Relaxed structures from a DFT study of interstitial Na at the threading screw (c-type) dislocation in ZnO (P63mc)

They can include metastable forms and reference structures, such as a clean host or a free molecule. Learned potentials proposed many of the starting structures, and made any amorphous part.

The defect in the dipole's cell (NaO336Zn336, charge +1), relaxed in r2SCAN:
673
Lattice="17.7143 -19.567 2.6031 20.9673 19.567 -2.603 0 0 10.4225" pbc="T T T"
O 27.642 12.127 -1.507
O 18.051 12.097 -1.4
O 16.474 14.861 -1.404
O 21.226 12.134 -1.276
O 24.435 12.146 -1.312
O 19.615 14.968 -1.18
Zn 14.744 10.237 -1.052
O 22.834 14.961 -1.126
Zn 27.69 10.248 -0.928
Zn 16.386 12.962 -0.854
O 21.204 17.774 -0.878
Zn 16.382 7.477 -0.847
Zn 26.044 7.477 -0.775
Zn 17.999 10.224 -0.789
Zn 19.596 7.435 -0.66
Zn 21.216 10.253 -0.68
Zn 24.445 10.267 -0.723
Zn 26.085 13.047 -0.722
Zn 19.605 13.06 -0.658
Zn 17.974 4.65 -0.567
Zn 22.827 7.457 -0.632
Zn 22.838 13.056 -0.611
Zn 17.979 15.865 -0.578
Zn 21.21 4.66 -0.454
Zn 24.452 4.666 -0.502
Zn 21.223 15.848 -0.432
Zn 19.606 1.881 -0.209
Zn 22.834 1.887 -0.173
O 5.137 4.657 -0.127
Zn 21.196 -0.896 0.135
Zn 1.901 0.901 0.065
Zn 5.127 0.889 0.073
Zn 37.362 0.892 0.1
O 8.307 4.775 0.078
Zn 14.593 -0.89 0.19
Zn 24.441 -0.873 0.215
Zn 8.317 0.843 0.175
Zn 34.111 0.95 0.195
O 9.769 2.127 0.162
O 34.009 4.605 0.173
O 29.151 -2.059 0.375
Zn 27.635 -0.768 0.429
O 9.99 7.46 0.428
Zn 16.341 -3.661 0.526
Zn 6.733 3.662 0.486
O 11.645 4.646 0.605
O 11.589 10.26 0.593
Zn 26.015 -3.657 0.655
Zn 11.537 1.53 0.747
O 30.76 4.533 0.694
O 30.921 -4.614 0.775
O 13.208 7.464 0.796
Zn 13.125 -3.59 0.854
Zn 32.465 3.582 0.875
Zn 9.827 3.918 0.92
Zn 8.278 6.574 0.859
O 29.236 7.419 0.896
O 14.802 10.267 0.928
Zn 27.587 -6.577 1.008
O 8.273 -4.616 1.072
Zn 29.097 -3.896 1.149
O 13.442 1.991 1.08
O 14.825 4.692 1.145
O 16.416 7.463 1.13
O 27.628 10.233 1.051
O 16.408 13.069 1.116
Zn 11.56 -6.498 1.23
O 32.7 -1.995 1.165
O 9.95 -1.721 1.186
Zn 30.82 -1.74 1.153
O 27.606 4.609 1.213
Zn 11.533 6.519 1.225
O 26.004 7.446 1.202
O 18.016 10.262 1.185
Zn 30.894 6.432 1.305
O 19.601 7.431 1.317
O 22.808 7.448 1.348
O 21.209 10.273 1.298
O 24.415 10.278 1.255
O 19.611 13.104 1.32
O 26.035 13.088 1.259
Zn 9.944 -9.319 1.362
Zn 30.845 -6.532 1.366
O 5.094 -4.612 1.383
O 17.98 4.605 1.413
Zn 13.131 9.327 1.402
O 22.817 13.092 1.366
O 18.004 15.931 1.401
Zn 9.968 -3.697 1.493
O 21.196 4.616 1.525
O 24.41 4.624 1.481
Zn 29.298 9.292 1.517
O 21.216 15.9 1.545
Zn 8.344 -6.512 1.597
O 6.708 -1.812 1.559
O 35.665 -1.749 1.633
O 29.162 1.677 1.628
Zn 14.735 12.121 1.565
Zn 32.517 -3.903 1.749
O 3.488 -1.806 1.712
O 16.341 1.763 1.676
O 25.989 1.803 1.74
Zn 29.25 3.661 1.714
Zn 13.139 3.818 1.659
Zn 27.67 6.523 1.701
Zn 14.746 6.578 1.664
Zn 16.361 9.337 1.712
Zn 27.661 12.074 1.731
O 19.572 1.803 1.772
O 22.798 1.812 1.81
Zn 26.051 9.32 1.795
Zn 17.991 12.114 1.832
Zn 16.378 14.903 1.812
Zn 17.962 6.511 1.913
Zn 19.597 9.31 1.893
Zn 22.824 9.33 1.928
Zn 24.446 12.13 1.921
Zn 6.755 -3.743 1.985
O 1.883 0.982 2.044
Zn 16.323 3.715 2.005
Zn 21.204 6.522 2.024
Zn 24.437 6.531 1.972
Zn 21.208 12.126 1.956
Zn 3.504 -3.731 2.148
O 17.922 -0.998 2.101
O 21.199 -0.982 2.118
O 5.142 0.982 2.059
O 37.296 0.997 2.073
Zn 26.053 3.745 2.097
Zn 19.586 14.929 2.055
Zn 22.832 14.915 2.106
O 14.56 -1.055 2.222
O 24.47 -0.983 2.205
Zn 11.067 -0.66 2.243
O 8.359 1.006 2.174
O 33.926 1.096 2.195
Zn 19.567 3.73 2.2
Zn 22.812 3.739 2.232
Zn 8.264 -0.932 2.257
Zn 34.01 -0.907 2.292
Zn 14.617 0.954 2.294
O 19.602 -14.904 2.409
O 19.572 -3.753 2.388
O 22.827 -3.747 2.439
Zn 5.121 -0.959 2.416
Zn 37.299 -0.943 2.446
Zn 21.212 17.696 2.357
O 16.339 -14.897 2.482
O 16.317 -3.759 2.504
O 27.736 -1.016 2.452
Zn 1.876 -0.948 2.454
Zn 17.943 0.941 2.474
Zn 21.177 0.949 2.53
Zn 27.509 0.945 2.528
O 6.754 3.753 2.475
O 17.97 -12.123 2.608
O 21.218 -12.112 2.59
O 19.59 -9.32 2.636
O 17.961 -6.531 2.613
O 21.204 -6.523 2.576
O 26.075 -3.745 2.641
Zn 30.278 0.542 2.554
Zn 24.394 0.961 2.56
O 24.43 -12.074 2.722
O 16.346 -9.345 2.743
O 22.822 -9.3 2.684
O 24.453 -6.523 2.703
O 11.543 1.104 2.684
O 14.709 -12.132 2.791
O 14.718 -6.583 2.808
O 13.075 -3.808 2.84
Zn 19.558 -1.831 2.825
Zn 3.515 1.83 2.776
Zn 35.696 1.85 2.842
O 8.345 6.563 2.834
O 26.072 -9.324 2.887
Zn 16.287 -1.812 2.86
Zn 22.811 -1.824 2.878
Zn 6.727 1.822 2.895
O 9.949 3.843 2.871
O 32.444 3.808 2.861
Zn 17.989 -15.867 2.973
Zn 21.219 -15.883 2.968
O 13.09 -9.338 3.001
O 27.677 -6.538 2.985
O 30.904 -1.169 3.037
O 9.976 9.314 3.037
Zn 14.769 -15.861 3.13
O 11.453 -12.155 3.108
Zn 17.965 -4.625 3.131
Zn 21.187 -4.622 3.095
O 29.27 -3.775 3.114
Zn 26.039 -1.818 3.059
Zn 5.107 4.632 3.094
Zn 19.603 -13.076 3.163
Zn 22.815 -13.083 3.221
Zn 19.591 -7.441 3.235
O 11.484 -6.52 3.209
Zn 24.404 -4.624 3.219
Zn 9.822 1.911 3.2
O 11.593 6.49 3.207
Zn 16.379 -13.071 3.261
Zn 17.994 -10.268 3.289
Zn 21.203 -10.259 3.264
O 9.877 -9.33 3.341
Zn 16.387 -7.465 3.344
Zn 22.799 -7.427 3.284
O 30.915 -6.497 3.346
Zn 14.769 -4.683 3.315
Zn 34.145 4.69 3.344
O 30.841 6.5 3.289
Zn 24.397 -10.233 3.399
Zn 13.194 -1.946 3.406
Zn 8.255 4.675 3.385
O 13.193 9.286 3.381
Zn 13.139 -13.092 3.496
Zn 14.763 -10.267 3.465
Zn 26 -7.456 3.488
O 9.764 -3.847 3.461
Zn 32.591 1.975 3.47
O 29.241 9.305 3.498
O 14.805 12.095 3.542
Zn 13.158 -7.465 3.632
O 8.246 -6.557 3.576
Zn 27.554 -4.67 3.556
Zn 29.145 -1.89 3.593
O 13.133 3.574 3.627
O 14.779 6.45 3.638
Zn 9.918 7.438 3.646
Zn 27.633 -10.247 3.664
O 32.518 -3.674 3.698
O 29.095 3.854 3.673
O 27.586 6.576 3.678
O 16.403 9.276 3.688
O 27.627 12.105 3.709
Zn 11.541 -10.291 3.773
Zn 29.235 -7.443 3.8
Zn 11.541 -4.633 3.804
O 26.01 9.336 3.772
Zn 11.525 10.239 3.828
O 18.04 12.086 3.806
O 16.474 14.879 3.78
Zn 11.471 4.632 3.858
Zn 30.893 4.626 3.871
O 17.993 6.457 3.891
O 19.623 9.278 3.87
O 22.82 9.307 3.906
O 21.226 12.126 3.935
O 24.433 12.15 3.898
Zn 9.944 -7.471 3.992
Zn 30.816 -4.657 4.003
O 6.678 -3.652 3.974
O 11.346 -1.389 3.958
O 16.364 3.638 3.982
O 21.21 6.475 4
O 24.41 6.482 3.952
Zn 13.114 7.428 4.046
O 19.621 14.946 4.037
O 3.465 -3.673 4.127
O 30.759 1.481 4.1
O 25.993 3.648 4.087
Zn 29.3 7.439 4.114
O 22.841 14.958 4.086
O 8.186 -0.797 4.238
O 19.583 3.67 4.177
O 22.798 3.671 4.21
Zn 14.742 10.22 4.163
Zn 9.559 -2.153 4.333
O 34.055 -0.797 4.284
O 14.602 0.835 4.292
Zn 14.678 4.598 4.336
Zn 27.684 10.227 4.289
Zn 16.378 12.987 4.329
O 21.226 17.759 4.338
Zn 8.27 -4.772 4.354
Zn 32.349 -1.823 4.393
O 1.859 -0.887 4.433
O 5.066 -0.878 4.395
O 37.305 -0.879 4.423
O 17.93 0.886 4.449
Zn 12.753 1.717 4.352
Zn 27.554 4.799 4.45
Zn 16.34 7.419 4.36
Zn 26.023 7.498 4.443
Zn 17.981 10.211 4.413
O 27.549 0.828 4.51
O 21.182 0.892 4.508
O 24.403 0.88 4.539
Zn 19.577 7.426 4.547
Zn 21.206 10.245 4.532
Zn 24.435 10.273 4.489
Zn 26.083 13.053 4.49
Zn 5.103 -4.656 4.609
Zn 28.92 2.183 4.598
Zn 17.927 4.631 4.647
Zn 22.814 7.455 4.58
Zn 19.598 13.039 4.552
Zn 22.834 13.054 4.601
Zn 24.416 4.665 4.713
Zn 17.978 15.823 4.652
O 16.349 -1.876 4.847
O 19.6 -1.872 4.806
Zn 16.23 1.848 4.804
O 3.559 1.882 4.755
O 35.801 1.93 4.81
Zn 21.183 4.654 4.755
Zn 21.226 15.836 4.777
O 21.221 -15.813 4.948
Zn 6.683 -1.876 4.881
O 22.868 -1.871 4.86
Zn 35.649 -1.859 4.851
O 6.844 1.862 4.878
O 17.968 -15.798 4.952
Zn 3.478 -1.88 4.951
O 26.175 -1.859 5.049
Zn 19.541 1.874 4.995
Zn 22.786 1.884 5.049
Zn 25.985 1.91 5.048
O 14.721 -15.779 5.101
O 19.603 -13.029 5.14
O 17.966 -4.645 5.109
O 21.222 -4.642 5.075
O 10.174 1.877 5.132
O 5.172 4.648 5.076
O 16.354 -13.02 5.237
O 22.838 -13.027 5.201
O 21.22 -10.23 5.243
O 19.598 -7.436 5.213
O 24.488 -4.638 5.202
O 17.989 -10.247 5.265
O 16.382 -7.479 5.319
O 22.843 -7.425 5.262
O 14.788 -4.772 5.293
Zn 17.975 -0.891 5.324
Zn 21.218 -0.897 5.347
Zn 1.936 0.903 5.269
Zn 5.18 0.889 5.287
Zn 37.407 0.906 5.283
O 34.185 4.84 5.32
Zn 17.986 -17.721 5.378
O 14.733 -10.222 5.441
O 24.448 -10.222 5.375
O 13.322 -2.129 5.38
Zn 24.474 -0.887 5.428
Zn 14.775 -0.847 5.403
Zn 8.518 0.878 5.377
Zn 34.263 0.882 5.382
O 32.84 2.221 5.437
O 8.421 4.648 5.354
O 13.113 -12.984 5.467
O 26.078 -7.447 5.463
O 27.719 -4.647 5.526
Zn 19.606 -14.932 5.642
O 13.098 -7.456 5.614
Zn 19.594 -3.673 5.622
O 29.529 -1.807 5.596
O 10.004 7.443 5.625
Zn 16.386 -14.924 5.736
Zn 16.36 -3.662 5.716
Zn 22.825 -3.675 5.671
Zn 27.742 -0.817 5.661
Zn 6.756 3.657 5.717
Zn 18.003 -12.125 5.844
Zn 21.21 -12.113 5.822
O 11.49 -10.256 5.753
O 29.311 -7.464 5.778
Zn 17.992 -6.476 5.839
Zn 21.205 -6.474 5.811
O 11.442 -4.646 5.801
O 11.637 4.64 5.83
O 11.587 10.239 5.805
Zn 19.603 -9.294 5.869
Zn 22.807 -9.283 5.922
Zn 24.427 -6.474 5.937
Zn 26.042 -3.651 5.892
O 30.803 4.694 5.865
Zn 14.785 -12.102 6.007
Zn 24.398 -12.098 5.969
Zn 16.403 -9.327 5.975
O 9.873 -7.464 5.974
O 30.932 -4.678 5.973
Zn 11.55 -1.548 5.955
Zn 31.031 1.558 5.994
O 13.196 7.435 6.02
Zn 26.027 -9.311 6.118
Zn 14.808 -6.577 6.058
Zn 13.261 -3.924 6.132
Zn 9.967 3.575 6.063
Zn 32.623 4.054 6.118
Zn 8.333 6.485 6.052
O 29.211 7.477 6.099
O 14.8 10.234 6.139
Zn 13.16 -9.325 6.226
Zn 27.639 -6.51 6.206
Zn 11.55 -12.13 6.331
O 8.255 -4.696 6.328
Zn 29.251 -3.685 6.288
O 9.645 -1.997 6.276
O 14.805 4.605 6.309
O 16.402 7.426 6.336
O 27.632 10.292 6.268
O 16.451 12.96 6.305
Zn 11.548 -6.525 6.41
O 32.56 -1.894 6.399
O 13.131 1.708 6.42
O 27.548 4.714 6.409
O 25.994 7.491 6.417
O 18.027 10.212 6.388
Zn 11.518 6.486 6.462
Zn 30.896 6.566 6.524
O 19.61 7.416 6.525
O 21.215 10.271 6.51
O 24.413 10.298 6.466
O 19.619 13.096 6.533
O 26.045 13.112 6.469
Zn 9.946 -9.334 6.568
Zn 30.842 -6.546 6.608
O 5.096 -4.605 6.588
O 29.14 1.955 6.557
O 17.984 4.607 6.63
O 22.813 7.449 6.558
Zn 13.128 9.302 6.612
O 22.825 13.102 6.578
O 18 15.925 6.644
Zn 13.113 3.682 6.725
O 21.21 4.61 6.735
O 24.424 4.619 6.692
Zn 29.295 9.343 6.733
Zn 8.334 -6.585 6.844
Zn 32.49 -3.824 6.817
O 35.7 -1.815 6.839
O 16.376 1.806 6.801
Zn 14.734 6.498 6.836
Zn 14.743 12.09 6.762
O 21.227 15.904 6.756
Zn 9.941 -3.829 6.852
O 3.503 -1.805 6.932
O 6.74 -1.769 6.853
Zn 30.865 -1.104 6.927
Zn 29.265 3.891 6.9
Zn 16.36 9.301 6.912
O 19.593 1.807 6.976
O 22.84 1.806 7.027
O 26.093 1.793 7.015
Zn 27.659 6.596 6.96
Zn 26.057 9.364 7.013
Zn 18.032 12.049 7.047
Zn 16.473 14.742 7.044
Zn 17.964 6.512 7.122
Zn 19.614 9.29 7.105
Zn 22.834 9.33 7.138
Zn 24.461 12.149 7.132
Zn 6.757 -3.722 7.185
Zn 16.325 3.734 7.227
Zn 21.214 6.515 7.234
Zn 24.445 6.532 7.179
Zn 21.224 12.125 7.167
O 17.957 -0.984 7.311
O 21.224 -0.976 7.328
O 1.947 0.977 7.251
O 5.194 0.992 7.27
O 37.431 0.98 7.265
Zn 26.081 3.755 7.334
Zn 19.607 14.923 7.264
Zn 22.849 14.926 7.317
O 18.034 -17.666 7.354
Zn 3.509 -3.731 7.366
O 14.729 -1.018 7.405
O 24.494 -0.979 7.409
Zn 34.032 -0.973 7.444
O 8.547 1.048 7.41
O 34.354 0.952 7.357
Zn 19.578 3.732 7.405
Zn 22.828 3.736 7.448
Zn 8.461 -0.96 7.481
Zn 12.03 0.627 7.469
Zn 14.825 0.919 7.493
O 19.628 -14.904 7.621
O 19.593 -3.743 7.601
O 22.84 -3.742 7.649
O 27.809 -1.009 7.641
Zn 37.309 -0.953 7.63
Zn 5.135 -0.947 7.642
O 31.431 0.684 7.611
Zn 21.226 17.702 7.561
O 16.377 -14.888 7.713
O 16.338 -3.753 7.705
Zn 1.887 -0.95 7.668
Zn 17.962 0.956 7.669
Zn 21.205 0.955 7.737
O 6.776 3.754 7.695
O 17.996 -12.113 7.821
O 21.24 -12.118 7.801
O 19.606 -9.319 7.847
O 17.979 -6.524 7.819
O 21.217 -6.524 7.789
Zn 24.464 0.968 7.776
Zn 27.795 1.033 7.753
O 24.472 -12.123 7.944
O 22.841 -9.315 7.899
O 24.457 -6.52 7.915
O 26.081 -3.725 7.866
O 11.539 -1.132 7.903
O 14.777 -12.043 7.985
O 16.378 -9.313 7.952
O 14.744 -6.561 8.034
Zn 19.589 -1.82 8.042
Zn 3.568 1.838 7.984
Zn 6.822 1.806 8.043
Zn 32.895 2.01 8.042
O 8.362 6.57 8.026
O 26.075 -9.339 8.094
O 13.136 -3.852 8.083
Zn 16.367 -1.823 8.133
Zn 22.837 -1.818 8.089
Zn 35.909 1.852 8.108
O 10.015 3.794 8.051
O 32.495 3.873 8.101
Zn 18.014 -15.871 8.188
Zn 21.244 -15.884 8.177
O 13.106 -9.304 8.207
O 27.676 -6.566 8.18
Zn 14.776 -15.865 8.32
O 11.483 -12.088 8.318
Zn 17.989 -4.621 8.331
Zn 21.204 -4.622 8.307
O 29.29 -3.809 8.267
Zn 26.078 -1.78 8.26
Zn 5.13 4.625 8.317
Zn 19.62 -13.077 8.374
Zn 22.832 -13.094 8.436
Zn 19.603 -7.44 8.446
O 11.483 -6.493 8.393
Zn 24.416 -4.619 8.436
Zn 13.267 -1.923 8.431
O 11.592 6.506 8.443
Zn 16.395 -13.057 8.46
Zn 18.009 -10.263 8.503
Zn 21.215 -10.264 8.476
Zn 22.81 -7.437 8.494
Zn 8.321 4.669 8.522
O 30.864 6.545 8.503
Zn 24.414 -10.27 8.604
O 9.875 -9.285 8.551
Zn 16.414 -7.447 8.571
O 30.902 -6.539 8.586
Zn 14.834 -4.677 8.6
Zn 9.907 1.931 8.612
Zn 34.209 4.701 8.625
O 13.194 9.309 8.592
Zn 13.214 -12.932 8.734
Zn 14.791 -10.202 8.684
Zn 26 -7.47 8.688
Zn 27.578 -4.688 8.709
O 13.318 3.833 8.694
O 29.243 9.311 8.711
O 14.808 12.114 8.746
Zn 13.162 -7.432 8.832
O 8.293 -6.455 8.819
O 32.619 -3.964 8.795
O 9.941 -3.587 8.82
Zn 29.086 -1.953 8.824
O 29.223 3.866 8.811
O 14.83 6.544 8.816
Zn 27.63 -10.271 8.873
O 27.608 6.536 8.93
Zn 9.916 7.44 8.868
O 16.417 9.32 8.893
Zn 11.549 -10.226 8.985
Zn 29.218 -7.468 9.019
O 31.029 -1.491 9
Zn 11.543 4.618 9.031
O 26.022 9.33 8.988
Zn 11.522 10.24 9.037
Zn 11.608 -4.64 9.056
Zn 30.932 4.68 9.105
O 18.009 6.473 9.103
O 19.631 9.285 9.083
O 22.825 9.31 9.116
Zn 9.96 -7.433 9.226
Zn 30.817 -4.673 9.191
O 6.71 -3.642 9.163
O 11.747 1.363 9.181
O 16.402 3.643 9.217
O 21.221 6.479 9.211
O 24.416 6.485 9.157
Zn 13.131 7.446 9.236
O 3.487 -3.668 9.343
O 26.031 3.673 9.309
Zn 29.304 7.446 9.337
O 19.613 3.673 9.383
O 22.823 3.679 9.424
Zn 6.731 -7.422 9.542
Zn 8.394 -4.608 9.523
Zn 10.309 -1.729 9.541
O 8.47 -0.837 9.48
O 34.043 -0.809 9.471
Zn 31.684 0.175 9.476
O 14.908 0.785 9.472
Zn 32.788 -2.296 9.644
O 1.883 -0.889 9.648
O 5.145 -0.887 9.619
O 37.316 -0.869 9.619
O 18.023 0.875 9.647
Zn 13.532 2.137 9.56
Zn 27.699 4.687 9.648
Zn 14.808 4.757 9.594
O 27.676 0.823 9.706
O 21.225 0.891 9.714
O 24.447 0.891 9.749
Zn 5.144 -4.631 9.823
Na 29.594 1.98 9.857
Zn 6.843 -1.854 9.985
O 19.57 -1.87 10.023
O 3.514 1.883 9.965
O 6.751 1.879 10.031
O 16.27 -1.863 10.117
O 22.842 -1.869 10.071
Zn 35.68 -1.833 10.069
Zn 16.404 1.867 10.126
O 35.703 1.899 10.091
O 17.996 -15.799 10.171
O 21.241 -15.807 10.157
Zn 3.527 -1.869 10.152
O 26.105 -1.868 10.245
O 32.356 1.778 10.171
Zn 26.118 1.882 10.158
O 14.742 -15.794 10.317
O 17.936 -4.638 10.314
O 21.202 -4.641 10.286
O 16.359 -13.007 10.442
O 19.603 -13.019 10.353
O 22.838 -13.035 10.414
O 19.579 -7.429 10.425
O 24.453 -4.649 10.415
O 12.939 -1.884 10.362
O 17.973 -10.227 10.481
O 21.21 -10.23 10.454
O 16.339 -7.433 10.546
O 22.824 -7.431 10.471
Zn 17.934 -0.893 10.54
Zn 18.074 -17.72 10.6
O 24.435 -10.237 10.579
O 14.679 -4.65 10.568
O 13.137 -12.986 10.712
O 14.73 -10.211 10.662
O 26.039 -7.484 10.666
O 27.623 -4.749 10.691
O 13.083 -7.44 10.811
Zn 19.573 -3.674 10.832
Zn 16.41 -14.909 10.921
Zn 19.63 -14.922 10.852
O 27.687 -10.252 10.854
Zn 22.805 -3.672 10.882
Zn 21.216 -12.112 11.034
O 11.495 -10.234 10.963
O 29.299 -7.455 11.002
Zn 21.193 -6.473 11.021
O 11.451 -4.646 11.028
Zn 18.006 -12.109 11.052
Zn 19.598 -9.288 11.08
Zn 22.802 -9.288 11.129
Zn 17.978 -6.466 11.059
Zn 24.41 -6.482 11.145
Zn 14.81 -12.083 11.238
Zn 24.408 -12.115 11.168
Zn 16.391 -9.29 11.191
O 9.883 -7.445 11.202
Zn 26.009 -9.339 11.331
Zn 14.753 -6.49 11.256
Zn 13.161 -9.297 11.444
Zn 11.571 -12.101 11.55
O 17.984 -17.675 12.58
